We ran PET-OMat-S (machine-learned potential) on AsCdSbSn [R3m] and found that its VRH shear modulus G is 14.60 GPa, its isotropic Young's modulus in the Voigt–Reuss–Hill (VRH) scheme is 38.71 GPa, its c11 is 70.40 GPa, its c12 is 32.35 GPa, its c13 is 17.83 GPa and its c33 is 59.73 GPa. We ran MACE-MPA-0 (machine-learned potential) on zirconium titanium cobalt sulfide (Zr3Ti3CoS2) [P-62m] and found that its bulk elastic modulus is 152 GPa. When a (001)-oriented surface of vanadium molybdenum oxide (V2MoO6) [P4_2/mnm] (t_film = 12.3 Å) is calculated with HSE, the DOS near E_F (about ±0.2 eV) is 0.087 states/eV per atom, the DOS spin polarization near E_F is 98.37 % and the largest atomic spin magnetic moment is 1.532 μB. When F substituting for O (site 1 of 3) in CaSeO4 (calcium selenate) [Cmce] (substitution level 1/16) is calculated with optB88-vdW (remark: doubtful: it includes the strain energy of another functional's geometry), the substitution energy E_sub is -1.43 eV.